Calculated properties

slab of Si(110) whose top-layer atoms are each capped with one H, etch step (*Si)(*SiH)2SiH + HBr(g) → (*SiH)2SiHBr + *SiH (HBr breaking the Si-Si back bond), A_cell = 1.25 nm²
functional: HSE06-D3(BJ)//r2SCAN+rVV10
remark: r2SCAN+rVV10 missed its lab check on barriers
intrinsic activation barrier (referenced to the adsorbed reactants): 2.14 eV
barrier height relative to the separated reactants: 1.94 eV
reverse barrier: 2.37 eV
Ea,overall (largest value of later-state energy minus earlier-state energy): 2.14 eV

α-cristobalite SiO₂(101) terminated by 4.9 non-geminal single silanol groups per nm², reaction O-H* + AlEt3 → O-AlEt2* + C2H6 (first ligand exchange), in-plane supercell area 1.63 nm²
functional: r2SCAN+rVV10
remark: this method missed its lab check on barriers
transition-state energy relative to the adsorbed state: 0.54 eV
transition state energy with respect to the isolated reactants: -0.80 eV
reverse barrier height with respect to the products in their adsorbed state: 1.72 eV

amorphous Si₃N₄ with 4.3 NH₂ and 4.3 NH per 100 Å² of surface, reaction N-H* + MoCl5 → N-MoCl4* + HCl at a full inhibitor layer of 2,2,6,6-tetramethyl-3,5-heptanedione (enol) (bound by Hthd + NH2* → C11H19O2* + NH3; 1.7 per nm²), less one molecule per cell,, in-plane cell area 1.16 nm²
functional: r2SCAN+rVV10
remark: not checked against measurements; an unconfirmed saddle; its edge-sharing tetrahedra may be unusually reactive; one patch of a glass that a learned potential made; the adsorbed precursor is ionized, so this holds only at about one per cell; the reference layer relaxed to a lower form; the slab has a lower form
ΔE‡ (from the adsorbed state): 0.11 eV

clean m-HfO₂(1̄11), etch step *Hf + *OH + HBr(g) → *Hf-Br + H2O(g) (HBr turning OH into H2O; once the site has reacted with 1 HBr), 1.31 nm² slab cell
functional: rev-vdW-DF2//r2SCAN+rVV10
remark: not checked against measurements
ΔE‡ relative to the adsorbed state: 0.13 eV
TS energy relative to separated reactants: -0.29 eV
energy barrier of the back reaction from the adsorbed products: 0.43 eV

H-covered Si(001)-2×1, reaction SnCl2(g) + H* → SnHCl2* (insertion in a surface bond) at a surface Ge atom next to Ge, 2.36 nm² cell
functional: RPBE//r2SCAN+rVV10
remark: not checked against measurements
transition-state energy above the adsorbed reactants: 1.24 eV
ETS relative to the separated reactants: 1.54 eV
reverse barrier: 1.45 eV
overall kinetic barrier (largest E_later − E_earlier over all pairs of states): 1.54 eV